DFT results

[r²SCAN] amorphous gallium zinc oxide with an atomic Ga:Zn ratio of 2:1, O atom (neighbours Ga at 1.89 Å (which has 4 O), Ga at 1.90 Å (4 O), Ga at 2.00 Å (5 O)), undefected host, quenched structure no. 7 (remark: not checked against measurements; a learned potential made the glass): ΔEB(O 1s, initial state) with respect to the pristine-film O average = 0.81 eV
[r²SCAN] amorphous indium gallium oxide with an atomic In:Ga ratio of 2:1, O atom (bonded to 3 In and 1 Ga; 2.83 Å from the defect) at an O vacancy (charge 0; the missing O was bonded to 2 In and 1 Ga; nearest metals Ga at 1.7 Å, In at 1.9 Å, In at 2.4 Å, In at 3.0 Å and Ga at 3.1 Å) (remark: not checked against measurements; a learned potential made the glass; with the core hole its sign may differ): ΔEB(O 1s, initial state) with respect to the pristine-film O average = 0.12 eV, initial-state contribution to the O 1s binding energy shift, referenced to the same atom with no defect present = -0.05 eV
[r²SCAN] amorphous In-Ga-Zn oxide (In:Ga:Zn = 1:3:6), O atom (bonded to 4 Zn; 3.99 Å from the defect) at interstitial H (charge +1; as a hydroxyl; nearest metals Zn at 2.4 Å, Zn at 2.4 Å, Zn at 2.6 Å, Ga at 2.8 Å and Zn at 2.8 Å) (remark: not checked against measurements; a learned potential made the glass; includes a lasting rearrangement of the glass; without the cell's charged background, about 0.2 eV higher per unit of positive charge; with the core hole its sign may differ): ΔEB(O 1s, initial state) with respect to the pristine-film O average = 0.10 eV, initial-state contribution to the O 1s binding energy shift, referenced to the same atom with no defect present = -0.07 eV
[r²SCAN] InGaZnO4 (amorphous, quench rate = 3 K/ps), O atom (of a hydroxyl; neighbours Ga at 1.95 Å (which has 4 O), Zn at 2.05 Å (4 O), Zn at 2.11 Å (4 O); H at 1.021 Å; 1.02 Å from the defect) at an O vacancy holding two H (charge +2; as one H on metal and a hydroxyl; the missing O was bonded to 2 In and 2 Zn; nearest metals In at 2.1 Å, In at 2.1 Å, Zn at 2.2 Å, Zn at 2.5 Å and Ga at 3.4 Å) (remark: not checked against measurements; a learned potential made the glass; without the cell's charged background, about 0.2 eV higher per unit of positive charge; with the core hole its sign may differ): ΔEB(O 1s, initial state) with respect to the pristine-film O average = 0.90 eV, initial-state contribution to the O 1s binding energy shift, referenced to the same atom with no defect present = 1.51 eV
[r²SCAN] amorphous gallium zinc oxide with an atomic Ga:Zn ratio of 1:2, O atom (bonded to 1 Ga and 3 Zn; 3.51 Å from the defect) at an O vacancy (charge +2; the missing O was bonded to 1 Ga and 3 Zn; nearest metals Zn at 2.3 Å, Zn at 2.8 Å, Zn at 3.3 Å, Zn at 3.3 Å and Zn at 3.6 Å) (remark: not checked against measurements; a learned potential made the glass; includes a lasting rearrangement of the glass; without the cell's charged background, about 0.2 eV higher per unit of positive charge; with the core hole its sign may differ): ΔEB(O 1s, initial state) with respect to the pristine-film O average = 0.12 eV, initial-state contribution to the O 1s binding energy shift, referenced to the same atom with no defect present = 0.07 eV
[r²SCAN] amorphous mixed oxide of indium, gallium and zinc in the atomic proportions 2:1:2, O atom (bonded to 2 Ga and 1 Zn; 3.03 Å from the defect) at interstitial H (charge -1; as a hydroxyl; nearest metals Ga at 2.3 Å, Ga at 2.5 Å, Ga at 2.6 Å, Zn at 2.6 Å and In at 2.6 Å) (remark: not checked against measurements; a learned potential made the glass; metals trap two of the electrons, and in HSE06 such forms are almost never as stable as charge +1; includes a lasting rearrangement of the glass; without the cell's charged background, about 0.2 eV higher per unit of positive charge; with the core hole its sign may differ): ΔEB(O 1s, initial state) with respect to the pristine-film O average = 0.20 eV, initial-state contribution to the O 1s binding energy shift, referenced to the same atom with no defect present = -0.08 eV
[r²SCAN] amorphous mixed oxide of indium, gallium and zinc in the atomic proportions 1:1:4, O atom (bonded to 2 In and 2 Zn; 3.97 Å from the defect) at interstitial H (charge -1; as a hydroxyl; nearest metals Zn at 2.5 Å, Zn at 2.7 Å, Zn at 2.8 Å, Zn at 2.8 Å and Ga at 3.0 Å) (remark: not checked against measurements; a learned potential made the glass; metals trap two of the electrons, and in HSE06 such forms are almost never as stable as charge +1; without the cell's charged background, about 0.2 eV higher per unit of positive charge; with the core hole its sign may differ): ΔEB(O 1s, initial state) with respect to the pristine-film O average = 0.57 eV, initial-state contribution to the O 1s binding energy shift, referenced to the same atom with no defect present = -0.23 eV
[r²SCAN] amorphous mixed oxide of indium, gallium and zinc in the atomic proportions 1:4:1, O atom (neighbours Ga at 1.87 Å (which has 4 O), Ga at 1.87 Å (4 O), Ga at 1.88 Å (5 O); 3.82 Å from the defect) at an O vacancy holding one H (charge +1; as H on metal; the missing O was bonded to 1 In and 2 Ga; nearest metals Ga at 2.0 Å, In at 2.1 Å, Ga at 2.2 Å, Ga at 3.1 Å and In at 3.6 Å) (remark: not checked against measurements; a learned potential made the glass; without the cell's charged background, about 0.2 eV higher per unit of positive charge; with the core hole its sign may differ): ΔEB(O 1s, initial state) with respect to the pristine-film O average = 0.30 eV, initial-state contribution to the O 1s binding energy shift, referenced to the same atom with no defect present = 1.05 eV
[r²SCAN] amorphous indium zinc oxide with an atomic In:Zn ratio of 2:1, O atom (bonded to 2 In and 2 Zn; 3.35 Å from the defect) at interstitial H (charge -1; as H on metal; nearest metals Zn at 1.7 Å, In at 2.1 Å, In at 3.0 Å, Zn at 3.3 Å and In at 3.9 Å) (remark: not checked against measurements; a learned potential made the glass; usually not the lowest form at this charge; without the cell's charged background, about 0.2 eV higher per unit of positive charge; with the core hole its sign may differ): ΔEB(O 1s, initial state) with respect to the pristine-film O average = -0.13 eV, initial-state contribution to the O 1s binding energy shift, referenced to the same atom with no defect present = -0.17 eV
[r²SCAN] amorphous In-Ga oxide (In:Ga = 1:5), O atom (bonded to 1 In and 2 Ga; 3.89 Å from the defect) at an O vacancy with two H 3.9 and 4.1 Å away (charge 0; as two H on metals; the missing O was bonded to 3 Ga; the metals nearest to the vacant site are Ga at 2.1 Å, Ga at 2.1 Å, Ga at 2.8 Å, Ga at 2.9 Å and Ga at 2.9 Å) (remark: not checked against measurements; a learned potential made the glass; includes a lasting rearrangement of the glass; with the core hole its sign may differ): ΔEB(O 1s, initial state) with respect to the pristine-film O average = 0.43 eV, initial-state contribution to the O 1s binding energy shift, referenced to the same atom with no defect present = 0.51 eV
[r²SCAN] amorphous gallium zinc oxide with an atomic Ga:Zn ratio of 5:1, O atom (bonded to 3 Ga; 3.85 Å from the defect) at interstitial H (charge -1; as a hydroxyl; nearest metals Ga at 2.3 Å, Ga at 2.6 Å, Ga at 2.7 Å, Zn at 3.0 Å and Ga at 3.2 Å) (remark: not checked against measurements; a learned potential made the glass; metals trap two of the electrons; includes a lasting rearrangement of the glass; without the cell's charged background, about 0.2 eV higher per unit of positive charge; with the core hole its sign may differ): ΔEB(O 1s, initial state) with respect to the pristine-film O average = 0.10 eV, initial-state contribution to the O 1s binding energy shift, referenced to the same atom with no defect present = -0.26 eV
[r²SCAN] amorphous In-Ga-Zn oxide (In:Ga:Zn = 2:1:3), O atom (bonded to 1 In, 1 Ga and 2 Zn; 3.54 Å from the defect) at interstitial H (charge -1; as H on metal; nearest metals Zn at 1.6 Å, Zn at 1.7 Å, Ga at 2.5 Å, Zn at 2.5 Å and Ga at 3.0 Å) (remark: not checked against measurements; a learned potential made the glass; usually not the lowest form at this charge; without the cell's charged background, about 0.2 eV higher per unit of positive charge; with the core hole its sign may differ): ΔEB(O 1s, initial state) with respect to the pristine-film O average = 0.40 eV, initial-state contribution to the O 1s binding energy shift, referenced to the same atom with no defect present = -0.05 eV